Calculated properties

- C4 Hf1 Nb1 Ta2 in C2/m, No. 12: PET-OMat-S (machine-learned potential) lowest optical phonon at the zone centre (negative if imaginary) 105.5 cm⁻¹